Fe3GeAl2 (No. 123)
functional: PET-OMat-S (machine-learned potential)
remark: without LO-TO splitting
highest zone-center phonon: 334 cm-1

CsMg4PAs2 (P4/mmm)
functional: PET-MAD-S 1.6+D3(BJ) (machine-learned potential)
remark: without LO-TO splitting
highest zone-center phonon: 329 cm-1

SnHf2GeO8 (No. 35)
functional: DFT-r2SCAN
remark: without LO-TO splitting
highest zone-center phonon: 803 cm-1

BrCl (Cmcm), -1% biaxial strain in the (100) plane
functional: HSE06+D3
remark: without LO-TO splitting
highest zone-center phonon: 298 cm-1

Al (P6/mmm)
functional: DFT-r2SCAN
remark: without LO-TO splitting
highest zone-center phonon: 339 cm-1

Ga2In2P3As (No. 160)
functional: DFT-PBEsol
remark: without LO-TO splitting
highest zone-center phonon: 360 cm-1

BaPbBO3Br (P3), +1.2% biaxial strain in the (0001) plane
functional: DFT-r2SCAN
remark: without LO-TO splitting
highest zone-center phonon: 1207 cm-1

AgYPbS2Se (No. 63), on the lattice of BaYAgS2Se
functional: PET-OMAD-S (machine-learned potential)
remark: without LO-TO splitting
highest zone-center phonon: 256 cm-1